First-principles data

crystal, space group, case, method, remark, result
Ba2AlSi3, "Imm2, No. 44", -, DFT-r2SCAN, -, volume per atom 26.5 Å3/atom
Sc2PbZrO6, R3, -, SevenNet-0 (machine-learned potential), -, c44 50.66 GPa; Poisson's ratio (Voigt–Reuss–Hill average) 0.321; longitudinal sound speed in the polycrystalline material 5.903 km s⁻¹; polycrystalline shear wave velocity 3.034 km s⁻¹; θD from the mean sound velocity 425.4 K
Ag2CdZrO4, I-4, -, DFT-PBEsol, -, volume per atom 16.1 Å3/atom
Ga2Al2PN3, "P3m1, No. 156", -, DFT-r2SCAN, -, volume per atom 13.0 Å3/atom
HfZrN2O, "I4mm, No. 107", -, DFT-PBEsol, without LO-TO splitting, highest Γ-point phonon frequency 778 cm-1
LiCaCoH6, "F-43m, No. 216", "biaxial ε∥ = -1%, (110) plane", DFT (LDA), -, volume per atom 7.9 Å3/atom
L10 MnPd, P4/mmm, -0.75% uniaxial strain along [110], TM, -, magnetization M 0.00 μB/atom
TiRuPtAl, "P4mm, No. 99", -, DFT (LDA), -, ΔEf -0.89 eV per atom
BaSrTe2, "R-3m, No. 166", +3% uniaxial deformation along [11-20], r2SCAN+D3(BJ)-ATM, -, strain energy Es 4.627 meV atom⁻¹; uniaxial stress (tension positive) 1.237 GPa
Cs2PbCl6, "P-3m1, No. 164", -, PET-OMat-S (machine-learned potential), without LO-TO splitting, highest Γ-point phonon frequency 244 cm-1
Hf4InGaN2, P-6m2, -, DFT (LDA), -, density of electronic states g(E) within roughly 0.2 eV on either side of the Fermi level 0.297 states/eV per atom
RuAl2, Pnma, -, TASK, -, density of electronic states g(E) within roughly 0.4 eV on either side of the Fermi level 0.335 states/eV per atom
PdCo8, "I4/mmm, No. 139", "biaxial ε∥ = +3%, (001) plane", PBEsol+DMFT, -, largest paramagnetic-state d-shell local moment at long times 1.100 Bohr magnetons; maximum short-time (τ = 0) d-shell moment 1.722 Bohr magnetons; quasiparticle mass renormalization 3.053
V3S2, "I4/mmm, No. 139", under 1.5 GPa, rVV10, -, volume per atom 14.9 Å3/atom
AgAl7, "Fm-3m, No. 225", -, DFT (LDA), -, density of electronic states g(E) within roughly 0.2 eV on either side of the Fermi level 0.298 states/eV per atom
MgTiGa2, "P4/mmm, No. 123", -, DFT-r2SCAN, -, electrical resistivity at 300 K 10.7 μΩ·cm
Rh3Pt6Zn2Cd, "C2/m, No. 12", -, DFT-r2SCAN, -, D_calc 16.14 g/cm^3; average nearest-neighbor distance ⟨dNN⟩ 2.713 Å; a-axis lattice constant 7.836 Å; length of lattice vector b 7.702 Å; c-axis lattice parameter 6.199 Å; cell angle beta (conventional cell) 108.7 deg
CsRb2I3, "P-3m1, No. 164", -, DFT (LDA), doubtful: it includes the strain energy of another functional's geometry, ΔEf -1.76 eV per atom
Pt4S2Se5Te, P3m1, +0.5% biaxial strain in the (0001) plane, rVV10, without LO-TO splitting, highest Γ-point phonon frequency 281 cm-1
Ca2MgCrO6, "I4/m, No. 87", -, OFR2, doubtful, hole eff. mass (directional harmonic avg.) 2.335 m_0
AuBiW2O8, "I-4, No. 82", -, DFT-r2SCAN, -, lowest q = 0 optical phonon frequency ν_opt (minus sign if imaginary) 44.12 cm-1; average ε∞ 5.487; long-wavelength refractive index n∞ averaged over polarisation directions 2.342; birefringence (ne − no) -0.091
CaMg2PAs, P3m1, -, M08-HX, -, computed band gap 3.99 eV
CuAl5O8, "F-43m, No. 216", -, DFT-r2SCAN, doubtful, hole eff. mass (directional harmonic avg.) 7.282 m_0
Ga5NAs4, "Imm2, No. 44", -, DFT-r2SCAN, -, lowest q = 0 optical phonon frequency ν_opt (minus sign if imaginary) 58.11 cm-1